{"formula": "Ti adatom on freestanding monolayer 2H-MoS2 under 4% biaxial tensile strain", "xc": "rev-vdW-DF2", "remark": "not checked against measurements", "neutral-defect formation energy with μ_Ti from hcp Ti [eV]": 1.51}